DFT results

Calculations on a free-standing (101)-oriented film of polar orthorhombic HfO2 (Pmn21, 6 cation layers thick) (Miller indices referred to the 3.4 × 5.1 × 3.8 Å cell, 1 H2O per face per 26 Å² surface cell, face labels follow the polarization of the film as cut) with one-shot HSE06 on r²SCAN+rVV10 orbitals and geometries (remark: the same calculation in r2SCAN+rVV10 missed its lab check; the film left that phase as it relaxed, and what it became depends on the search; rough, as the bare film leaves this phase) yield an adsorption energy per H2O relative to the bare film (negative if favorable) of -1.370 eV.
With one-shot HSE06 on r²SCAN+rVV10 orbitals and geometries, we obtain for a Pca2_1 Hf0.5Zr0.5O2 (101) slab in vacuum (8 cation layers) (polar axis along c, alternating Hf/Zr layers, 1 OH⁻ added to the positive face and 1 H⁺ to the negative face per 1×2 cell (74 Å²)) (remark: not checked against measurements; includes the effect of the field from its faces' net charge; the bare film is only metastable) a total-energy change per pair of compensating surface charges, relative to the bare film, with H2O consumed (negative if favored) of -3.359 eV.